Simulation summary

The (010) surface of FeNiB2 (Pmn21) (20.8 Å film) was studied in DFT-LDA (remark: doubtful), where its electron work function equals 4.67 eV.

Within DFT-LDA, triclinic Pd4Te3SeS4 (No. 1) (remark: doubtful: it includes the strain energy of another functional's geometry) is found to have an excess enthalpy over a mechanical mixture of Pca21 PdSeS and Pca21 PdTeS of 20.33 meV/atom.

Experiment gives Ti (phase not stated) a mean surface energy of 1.7 J/m² (high temperature, printed temperature unit doubtful). Within DFT (PBEsol), the (001) surface plane of cubic Ti (titanium) (No. 225) (10.3 Å thin film) is found to have a surface formation energy of 1.77 J/m^2.

Within rSCAN, the (11-20) surface plane of rhombohedral CuGaTe2 (copper gallium telluride) (No. 166) (8.1 Å thin film) is found to have an electron work function of 4.99 eV.

Within DFT (PBE), Ge_P in tetragonal Al4P2AsSb (No. 111) (on 1 of 8 sublattice sites) is found to have a unit-cell parameter a of 5.759 Å, a cell parameter along the c axis of 5.760 Å, a ⟨dNN⟩ (dopant site, 4-fold coordination) of 2.494 Å and a volumetric strain based on volume per atom of 0.955 %.

Within r2SCAN+rVV10, the (001) surface of TiGe2O6 (C2) (11.6 Å film) (remark: doubtful: it includes the strain energy of another functional's geometry) is found to have a surface formation energy of 0.91 J/m^2.

a (100)-oriented tetragonal tin silicide SnSi5 surface (No. 119) (4.0 Å thick hydrogen-passivated film) was studied in DFT-LDA, where its calculated min. direct gap equals 1.445 eV.

a (100)-oriented γ-triphosphorus pentanitride surface (No. 44) (5.2 Å thin film) was studied in MACE-MPA-0+D3(BJ) (machine-learned potential), where its surface formation energy equals 2.69 J/m^2.